Calculated properties

gas-phase reaction MgCl(OiPr) → MgCl + OiPr | a collision-limit estimate on PBE0-D3(BJ) (remark: not checked against measurements) | log10 of the upper limit to the high-pressure-limit rate constant (s⁻¹) at 200 °C: -22.9 | log10 of the upper limit to the high-pressure-limit rate constant (s⁻¹) at 300 °C: -15.7 | log10 of the upper limit to the high-pressure-limit rate constant (s⁻¹) at 400 °C: -10.7
gas-phase reaction SnH3(NMe2) → SnH2(NMe2) + H | a collision-limit estimate on ωB97M-V//PBE0-D3(BJ) (remark: not checked against measurements) | log10 of the upper limit to the high-pressure-limit rate constant (s⁻¹) at 200 °C: -16.1 | log10 of the upper limit to the high-pressure-limit rate constant (s⁻¹) at 300 °C: -10.4 | log10 of the upper limit to the high-pressure-limit rate constant (s⁻¹) at 400 °C: -6.3